Simulation summary

formula & system & theory & Ga-Cl distance [Å] & Ga-N distance [Å] & Cl-Ga-N angle [degrees] \\
\hline
gaseous GaCl(NH3)⁺ & doublet, cation of: amminechlorogallium & ωB97X-D3(BJ) & 2.102 & 2.081 & 106 \\